DFT results

When RbBSe3 [P2_1/c] is calculated with r²SCAN+rVV10, the computed bandgap energy is 1.83 eV.

We ran PBE on Li5Sc2Cu5Al3 [P3m1] and found that its computed bandgap energy is 0.00 eV.